{"formula": "B2 HfCo", "sg": "Pm-3m, #221", "xc": "DFT (PBEsol)", "largest atomic spin magnetic moment [Bohr magnetons]": 0.740}